Calculated properties

With DFT-r2SCAN, we obtain for a copper atom occupying a silver lattice site (Cu_Ag) (next to 3 Ga and 6 Sc) in trigonal ScAgGa in P31m (1 out of 9) a substitution energy E_sub of -0.23 eV.
Calculations on C substituting for Ge (next to 2 Ge, 2 Ta and 7 V) in Ta3V7Ge6 in P-62m (1 in 12) with vdW-DF2 (remark: doubtful: it includes the strain energy of another functional's geometry) yield a substitution energy E_sub of 1.07 eV.